Computed values

bare hexagonal La2O3(0001), ordered monolayer of the thiol C4H10S (R-SH → RS* + H*, R = butyl, H* on a surface anion) | r²SCAN+rVV10 on rev-vdW-DF2 geometries (remark: this kind of calculation missed its lab check; at one density or more, includes a rearrangement of the surface) | SAM packing density with the lowest energy per adsorbate (2.99 vs 3.74 vs 4.99) 3.74 molecules/nm²
(0001) face of 4H-SiC fully covered with OH, one on each surface Si atom, ordered monolayer of the silanetriol C11H26O3Si (O-H* + R-Si(OH)3 → O-Si(OH)2R* + H2O, R = undecyl) | BEEF-vdW on rev-vdW-DF2 geometries (remark: this kind of calculation missed its lab check; on the hexagonally stacked one of this polytype's two terraces; the silanes aren't cross-linked) | SAM packing density with the lowest energy per adsorbate (3.49 vs 4.07 vs 4.88) 3.49 molecules/nm²
clean Co(0001), ordered monolayer of the alcohol C10H5F17O (R-OH → RO* + ½ H2, R = 1H,1H,2H,2H-perfluorodecyl) | r²SCAN+rVV10 on rev-vdW-DF2 geometries (remark: this kind of calculation missed its lab check) | SAM packing density with the lowest energy per adsorbate (2.72 vs 3.17 vs 3.81) 3.81 molecules/nm²
bare rutile TiO2(110), ordered monolayer of the carboxylic acid C7H6O2 (R-COOH → RCOO* + H*, R = phenyl, H* on a surface anion) | optB88-vdW on rev-vdW-DF2 geometries (remark: this kind of calculation missed its lab check; sensitive to the slab's thickness; at one density or more, not every molecule is bonded to the surface; at one density or more, protons moved, so the layer isn't quite the equation's product) | SAM packing density with the lowest energy per adsorbate (2.61 vs 3.49 vs 5.23) 2.61 molecules/nm²
clean monoclinic WO3(001), ordered monolayer of the phosphonic acid C11H23O3P (R-PO(OH)2 → RPO3H* + H*, R = undec-10-enyl, H* on a surface anion) | rev-vdW-DF2 (remark: this kind of calculation missed its lab check; at one density or more, protons moved, so the layer isn't quite the equation's product) | preferred areal density based on per-molecule energy (1.84 versus 3.69) 1.84 molecules/nm²
clean Pt(111), ordered monolayer of the carboxylic acid C9H18O2 (R-COOH → RCOO* + ½ H2, R = octyl) | BEEF-vdW on rev-vdW-DF2 geometries (remark: this kind of calculation missed its lab check) | SAM packing density with the lowest energy per adsorbate (3.75 vs 4.28 vs 5) 4.28 molecules/nm²
clean Ta(110), ordered monolayer of the alkyne C10H18 (R-C≡CH → RCC* + ½ H2, R = octyl) | rev-vdW-DF2 (remark: this kind of calculation missed its lab check) | SAM packing density with the lowest energy per adsorbate (3.72 vs 4.35 vs 5.21) 3.72 molecules/nm²
bare W(110), ordered monolayer of the carboxylic acid C3H6O2 (R-COOH → RCOO* + ½ H2, R = ethyl) | r²SCAN+rVV10 on rev-vdW-DF2 geometries (remark: this kind of calculation missed its lab check; at one density or more, a carboxylate has bent over, and binds through its carbon too) | SAM packing density with the lowest energy per adsorbate (3.54 vs 4.04 vs 4.72) 3.54 molecules/nm²
clean TiN(100) surface, ordered monolayer of the thiol C11H22S (R-SH → RS* + ½ H2, R = undec-10-enyl) | r²SCAN+rVV10 on rev-vdW-DF2 geometries (remark: this kind of calculation missed its lab check) | SAM packing density with the lowest energy per adsorbate (3.2 vs 3.74 vs 4.48) 3.20 molecules/nm²
clean Nb(110), ordered monolayer of the amine C4H11N (R-NH2 → RNH2*, R = butyl) | r²SCAN+rVV10 on rev-vdW-DF2 geometries (remark: this kind of calculation missed its lab check) | SAM packing density with the lowest energy per adsorbate (3.72 vs 4.34 vs 5.21) 3.72 molecules/nm²
bare Al(111), ordered monolayer of the phosphonic acid C7H9O3P (R-PO(OH)2 → RPO3H* + ½ H2, R = benzyl) | r²SCAN+rVV10 on rev-vdW-DF2 geometries (remark: this kind of calculation missed its lab check) | SAM packing density with the lowest energy per adsorbate (3.63 vs 4.15 vs 4.84) 3.63 molecules/nm²
clean Ni(111), ordered monolayer of the phosphonic acid C10H6F17O3P (R-PO(OH)2 → RPO3H* + ½ H2, R = 1H,1H,2H,2H-perfluorodecyl) | BEEF-vdW on rev-vdW-DF2 geometries (remark: this kind of calculation missed its lab check) | SAM packing density with the lowest energy per adsorbate (2.4 vs 2.75 vs 3.21) 3.21 molecules/nm²
bare rutile SnO2(110), ordered monolayer of the phosphonic acid C11H26NO3P (R-PO(OH)2 → RPO3H* + H*, R = 11-aminoundecyl, H* on a surface anion) | r²SCAN+rVV10 on rev-vdW-DF2 geometries (remark: this kind of calculation missed its lab check; sensitive to the slab's thickness; at one density or more, not every molecule is bonded to the surface; at one density or more, a proton has passed between the heads, so the equation gives their average form; at one density or more, protons moved, so the layer isn't quite the equation's product) | SAM packing density with the lowest energy per adsorbate (2.33 vs 3.11 vs 4.66) 2.33 molecules/nm²
bare tetragonal SrTiO3(001), SrO-ended, ordered monolayer of the thiol C12H26S (R-SH → RS* + H*, R = dodecyl, H* on a surface anion) | BEEF-vdW on rev-vdW-DF2 geometries (remark: this kind of calculation missed its lab check; at one density or more, protons moved, so the layer isn't quite the equation's product) | preferred areal density based on per-molecule energy (3.3 versus 4.95) 3.30 molecules/nm²
bare wurtzite ZnO(10-10), ordered monolayer of the thiol C11H22S (R-SH → RS* + H*, R = undec-10-enyl, H* on a surface anion) | BEEF-vdW on rev-vdW-DF2 geometries (remark: this kind of calculation missed its lab check) | SAM packing density with the lowest energy per adsorbate (2.98 vs 3.98 vs 4.47) 2.98 molecules/nm²
clean monoclinic HfO2(-111), ordered monolayer of the carboxylic acid C7H5F9O2 (R-COOH → RCOO* + H*, R = 1H,1H,2H,2H-perfluorohexyl, H* on a surface anion) | rev-vdW-DF2 (remark: this kind of calculation missed its lab check) | preferred areal density based on per-molecule energy (2.29 versus 3.44) 2.29 molecules/nm²